{"formula": "PdF2", "sg": "Pbcn", "xc": "r2SCAN meta-GGA", "largest altermagnetic splitting [eV]": 0.25, "mean altermagnetic splitting [eV]": 0.033, "lead of the best altermagnetic order over the best other [meV per magnetic atom]": 16.7}